Simulation summary

- AgAlSnS₄ (Imma, orthorhombic): r²SCAN calculated smallest valence-to-conduction band separation at the same k-point 0.90 eV
- Na2SrGe (Fm-3m): r2SCANh calculated smallest valence-to-conduction band separation at the same k-point 0.67 eV, calculated density 3.35 g/cc, energy relative to competing phases 175 meV/atom
- NaBiO2 (Fdd2): HSE06 calculated smallest valence-to-conduction band separation at the same k-point 2.29 eV
- K₂AgO(NO₃) (Pca2₁, orthorhombic): HSE06 calculated smallest valence-to-conduction band separation at the same k-point 2.16 eV